Simulation summary

Crystal & Symmetry & System & Theory & Remark & Result \\
\hline
hydroxylated anatase TiO2(001), with 4.7 terminal OH per nm² & - & N atom (in C7H18NSi, which has no bond to the surface; bonded to H, 2 C and Si; donating an H bond to O) of reacted trimethyl(pyrrolidino)silane (turned into C7H18NSi (with H from the slab, with no bond to the surface)), coverage 0.78 per nm² & PBEsol ΔSCF on r²SCAN+rVV10 geometries & not checked against measurements; the real surface's full reconstruction is left out; other products may be lower & core-level N 1s binding-energy shift (relative to N bonded to 2 C and Si in gaseous SiMe3(NC4H8)) 2.86 eV \\
tetragonal polymorph of ZrO2 (P42/nmc) with 6.25% of its cation sites taken by Ba and 12.5% by Ta & - & stress-free, one quasi-random Zr26Ta4Ba2O64 cell & HSE06 on r²SCAN+rVV10 geometries & not checked against measurements; the tetragonal cell is distorted, and is tetragonal only on average & energy of the highest filled state with respect to the polar Pca2_1 phase's, with the anions as the alignment reference -0.32 eV; ΔEC relative to the polar Pca21 phase (aligned at the anions) 0.08 eV \\
interstitial C near the interface of SiO2 on 4H-SiC(1-100) & - & 1.0 Å into the amorphous SiO2 from interface 2, bonded to 1 C + 1 O at charge +2, bonded to 1 C + 1 O + 1 Si at charge -2 & TASK & one site in one model; a metastable level in HSE06; the same calculation in HSE06 missed its lab check & defect level (+2/+1) above EV of 4H-SiC 0.18 eV \\
fourth transition state in the aqueous cleavage of the Si-N bond of Si(NH2)2(OH)-NH2 (a cluster model of silicon nitride) by HF with HCl & - & 3 further explicit waters, etchant at 1 mol/L, its parts already together, associative path; at this point: Si-F forms & B3LYP-D4/C-PCM & - & Si–N(leaving group) distance 1.895 Å; unsigned wavenumber of the imaginary mode 129 cm^-1; interatomic distance r(Si-F) for the developing bond 2.625 Å; entering group–reaction centre–leaving group angle 68 ° \\
amorphous-phase InGaZnO4 & - & O atom (bonded to 3 In and 1 Zn; 3.48 Å from the defect) at an O vacancy with one H 3.5 Å away (charge -1; as H on metal; the missing O was bonded to 3 In and 1 Ga; the metals nearest to the vacant site are In at 1.6 Å, In at 1.8 Å, In at 2.2 Å, Zn at 3.5 Å and Ga at 3.6 Å) & r2SCAN & such values missed their lab check; a learned potential made the glass; metals trap two of the electrons, and in HSE06 such forms are almost never as stable as charge +1 & C_Q(¹⁷O) 1.89 MHz; EFG tensor asymmetry 0.77 \\
amorphous mixed oxide of indium, gallium and zinc in the atomic proportions 5:1:6 & - & O atom (bonded to 2 In and 2 Zn; 2.35 Å from the defect) at interstitial H (charge +1; as a hydroxyl; nearest metals In at 2.5 Å, In at 2.6 Å, In at 2.7 Å, Ga at 2.7 Å and Zn at 3.0 Å) & LAK on r²SCAN geometries & such values missed their lab check; a learned potential made the glass & C_Q(¹⁷O) 3.12 MHz \\
aqueous [Fe(C2H5O7P2)(H2O)4]⁻ & - & octahedral, quintet, ligand bound by 2 phosphoryl O, protonated at alcohol O and phosphoryl O; ligand, in any protonation state: 1-hydroxyethane-1,1-diphosphonate & B3LYP-D4/C-PCM with no outer waters & - & shortest Fe–O(phosphoryl) bond length 2.027 Å; longest ligand Fe–O(phosphoryl) bond distance 2.169 Å; length of the shortest Fe–OH₂ bond 2.179 Å; longest Fe–O(H2O) bond 2.229 Å \\
N replacing O, plus added H, near the interface of an amorphous Al2O3 layer on amorphous In3GaZn2O8 & - & 6.9 Å into the amorphous In3GaZn2O8 from interface 1 & r2SCAN & one site in one model; shallow levels aren't counted; includes a wider rearrangement of the stack; a more oxidized form may be more stable; its depth differs with its charge & stable charge state at the a-In3GaZn2O8 VBM 6 e; stable charge state with the Fermi level at the conduction band minimum of a-In3GaZn2O8 0.00 e \\
vanadium(III) nitride (VN) & P-6m2, #187 & migration of the Ta interstitial & r2SCAN & - & Bader charge on Ta at the saddle point 1.59 e; m_Ta at the TS 0 μB; relaxation volume ΔV_rel at the transition state 26.0 Å3; nearest tantalum-nitrogen distance at the transition state 1.91 Å; nearest tantalum-vanadium distance at the transition state 2.20 Å \\
α-Al2O3(0001) slab with a fluorinated surface holding 15.3 F per nm² & - & reaction Al(acnac)3* → Al vacancy + Al(acnac)3(g) (acnac = 4-iminopent-2-en-2-olate) at a top Al atom (originally bonded to 3 O and 3 F), 1.37 nm² cell & rev-vdW-DF2//r²SCAN+rVV10 & not checked against measurements; a state may be metastable & energy required for desorption of the etch product 1.58 eV \\
hydrogenated amorphous carbon with 36 atomic percent hydrogen (simulated as C96H54) & - & reaction C=C + NH3 → C(NH2)-CH of one molecule with one C=C bond, mean over 3 typical bonds & PBE0-D3(BJ) on r²SCAN+rVV10 geometries & barely checked against measurements; the glass is a bond-switching model; probably about 0.2 eV too low, to judge by coupled cluster on molecules & E(TS) − E(free molecule) − E(empty glass) 3.28 eV; barrier height from the molecule's lowest-energy configuration adjacent to the bond 3.35 eV \\
cobalt disilicide (CoSi2) & Fm-3m, #225 & solute Be atoms, rich limits set by the pure elements or spontaneous vacancies, ignoring other compounds & optB86b-vdW on r²SCAN geometries & not checked against measurements & Co-rich equilibrium activation enthalpy of interstitial diffusion, with its most stable site as the zero of energy 2.61 eV; Si-rich equilibrium activation enthalpy of interstitial diffusion, with its most stable site as the zero of energy 2.81 eV \\
phosphorus interstitial in amorphous Ni50Zr50 & - & relaxed from the largest voids, mean over sites & r2SCAN & this method missed its lab check; a learned potential made the glass; single hops understate the barrier to diffusion & minimum single-hop barrier 0.90 eV \\
adsorbed Hf monomer at a type-B step (triangular microfacet) on Rh(111) & - & - & RPBE & - & ΔE(terrace → step foot) -0.754 eV \\
aluminium nitride (AlN) & - & Ga dopant on an Al site neighboring a C dopant on a N site, charge +1, spin 1, about C1 symmetry, nucleus: Al with 3 N at 1.85 Å and 1 C at 2.15 Å, 2.15 Å from the atom with the most spin & DD-PBE0 on HSE06 geometries & the isotropic part lacks core polarization & ²⁷Al isotropic hyperfine coupling constant -12.2 MHz; b(²⁷Al) = (A∥ − A_iso)/2 7.54 MHz \\
bare Co(0001) & - & Cl atom (bonded to 3 Co of the surface; one of 2 alike) of reacted GaCl3 (split into ClGa (on Co) and 2 × Cl (on Co)), coverage 1.19 per nm² & r²SCAN ΔSCF on r²SCAN+rVV10 geometries & its lab check passed, but had no case like this; other products may be lower & Cl 2p3/2 BE (vs. EF, one-point calibration to experiment) 198.67 eV \\
germanium (Ge) & - & substitutional Li & r²SCAN with HSE06 band edges & a further charge may be stable; a charge may not be stable; this method missed its lab check & lowest stable defect charge state -3 e \\
amorphous mixed oxide of indium, gallium and zinc in the atomic proportions 1:2:1 & - & O atom (bonded to 2 In, 1 Ga and 1 Zn at 1.99 to 2.23 Å), defect-free, quenched sample 5 & LAK on r²SCAN geometries & such values missed their lab check; a learned potential made the glass & C_Q(¹⁷O) 4.64 MHz \\
α-trisilicon tetranitride & - & Al interstitial defect & r²SCAN with HSE06 band edges & a lower state may be missing; a charge may not be stable; an unsure finite-size correction; the carriers may be the host's own; the host's gap may be too narrow & trap level Et − Ev (−3/−5) 5.98 eV; trap depth Ec − Et (−3/−5) 0.15 eV \\
4H-carborundum & - & Cl dopant on a C site neighboring a B dopant on a Si site, 4H polytype, charge -1, spin 1/2, on the hexagonal site of C and the quasi-cubic site of Si, about C1 symmetry, nucleus: C with 4 Si at 1.83 to 1.89 Å, 1.83 Å from the atom with the most spin & PBEsol on HSE06 geometries & - & isotropic HFCC for ¹³C 33.8 MHz; b(¹³C) (where A∥ = a + 2b) 1.74 MHz; local spin population from Voronoi analysis 0.031 electrons \\
beta-gallium sesquioxide & - & K dopant on a Ga site, on the Ga site with 6 O neighbours at a mean 2.00 Å, net spin 1 μB at charge +1 and 0 μB at charge 0 & r2SCAN & the same atoms are lower as another defect; such values missed their lab check & ħω_eff, charge state q = +1, along the +1/0 configuration coordinate 29 meV; energy released on relaxing charge state 0 from the equilibrium geometry of charge state +1 to its own 1.14 eV; Huang–Rhys S of the final charge state 0 after a vertical transition at the geometry of charge state +1 26; ħω_eff, charge state q = 0, along the +1/0 configuration coordinate 37 meV; PL FWHM (0 K, electron capture, initial charge +1) 0.57 eV \\
beryllium (Be) & P63/mmc, #194 & in tension along [0001], other stresses relaxed & r2SCAN & - & elastic modulus E in the small-strain limit 400 GPa \\
diamond (Fd-3m) with Ga on 1.56% of the C sites (2.8×10²¹ cm⁻³) & - & periodic array of neutral dopants, at the undoped r2SCAN lattice, no spin-orbit coupling & HSE06 on r²SCAN geometries & not checked against measurements; its carriers are neither clearly free nor bound; the valence band edge is ill-defined & doping-induced valence-band-edge shift ΔEv for the lowest split component (minority spin) -0.958 eV; spectral weight of the lowest-energy component of the split valence band maximum in the minority-spin channel 39 %; doping-induced shift of the second-lowest level of the split valence band edge (minority spin) 0.910 eV; spectral weight of the second-lowest minority-spin level derived from the valence-band edge 58 % \\
diffusion of the O interstitial or interstitialcy along the Σ13 (510)[001] symmetric tilt grain boundary in rock-salt TiN & - & - & PBEsol & not checked against measurements & segregation energy relative to the same defect in bulk TiN (negative = favourable) -5.86 eV \\
monoclinic zirconium(IV) oxide & - & Ge dopant on a Zr site neighboring a C dopant on an O site, charge -1, spin 1/2, on the O site with 4 Zr at a mean 2.21 Å, about C1 symmetry, nucleus: C with 1 Ge at 1.91 Å and 3 Zr at 2.32 to 2.50 Å, part of the defect and with the most spin & HSE06 & this charge is never the stable one & ¹³C hyperfine tensor eigenvalue with the smallest absolute value -14.0 MHz; ¹³C hyperfine tensor eigenvalue with the second-largest absolute value -16.0 MHz; largest-magnitude principal value of the ¹³C hyperfine tensor 170 MHz; core contribution to A_iso(¹³C) -72.2 MHz \\
amorphous In-Ga-Zn oxide (In:Ga:Zn = 1:1:4) & - & Ga atom (neighbours O at 1.85, 1.87 and 1.89 Å; nearest metal Zn at 2.87 Å; 1.76 Å from the defect) with the most spin in its sphere at an O vacancy with one H 2.5 Å away (charge 0; as H on metal; the missing O was bonded to 1 In, 1 Ga and 2 Zn; the metals nearest to the vacant site are Ga at 1.8 Å, Zn at 2.1 Å, In at 2.4 Å, Zn at 2.5 Å and Ga at 3.3 Å) & HSE06 on r²SCAN geometries & not checked against measurements; a learned potential made the glass; this method's Ga and In couplings were 30 to 70% too small in two measured radicals; the isotropic part lacks core polarization; this form is never the stable one in HSE06 & ⁶⁹Ga isotropic hyperfine coupling constant 1793 MHz; principal value of A(⁶⁹Ga) with the smallest magnitude 1720 MHz; ⁶⁹Ga hyperfine tensor eigenvalue of second-largest magnitude 1721 MHz; ⁶⁹Ga hyperfine principal value (largest in magnitude) 1939 MHz \\
vanadium disilicide (VSi2) & P6222, #180 & migration of the P interstitial, on the way P takes a site of Si and pushes that atom out & r2SCAN & not checked against measurements; a lower path may have been missed & classical energy barrier to three-dimensional migration (no ZPE) 1.49 eV; activation barrier for 3D migration including zero-point vibrational energy 1.46 eV \\
rutile tin(IV) oxide & - & Pt dopant on a Sn site, charge +1, spin 1/2, about D2h symmetry, nucleus: Sn with 6 O at 2.06 to 2.07 Å, 4.77 Å from the atom with the most spin, mean of 4 alike & PBEsol on HSE06 geometries & the isotropic part lacks core polarization & ¹¹⁹Sn isotropic hyperfine parameter 4.59 MHz; anisotropic ¹¹⁹Sn hyperfine coupling constant b (A∥ = a + 2b) -0.34 MHz \\
exchange reaction Sn(CH3)4(g) + Zn(C2H5)2(g) → Sn(C2H5)(CH3)3(g) + Zn(C2H5)(CH3)(g) & - & - & ωB97X-D3(BJ) & - & length of the new tin–carbon bond in the first reaction product 2.14 Å; MBO(Sn–C) for the new bond in the first product 0.97; Hirshfeld charge of Sn in the first product 0.51 e; new Zn–C bond length in the second product 1.94 Å; BO_Mayer(Zn–C) of the new bond in product 2 1.01; Hirshfeld partial charge q(Zn) in the second product 0.48 e \\
copper (Cu) & Fm-3m, #225 & (111) cleavage with In replacing Cu atoms at the fracture plane, 6.03 In per nm² or 1 per 3 primitive cells of the plane, neutral cell, cut between atomic planes 2.06 Å apart & r2SCAN & not checked against measurements & change in rigid work of separation per In atom relative to the pure crystal -0.93 eV; peak tensile stress in unrelaxed cleavage 16.2 GPa; change in peak cohesive stress (σ_max − σ_max,pure)/σ_max,pure -26.8 % \\
cubic boron monophosphide & - & K dopant on a B site & G₀W₀@r²SCAN + r²SCAN relaxation energies & not converged with the cell's size; a charge may not be stable; not checked against measurements & trap level Et − Ev (−1/−2) 1.95 eV \\
HfZrO4 & Pc & Ga on Hf's site next to Y on Zr's site, an ordered alloy, in its lowest form at each charge & HSE06 & the pair may not be bound; its two charges lie on unlike sites or axes; not checked against measurements & trap level Et − Ev (0/−2) 1.39 eV; pressure dependence of the (0/-2) level above EV, d(ET − EV)/dP -6 meV/GPa; rate of change with pressure of EC − ET for the (0/-2) level 17 meV/GPa \\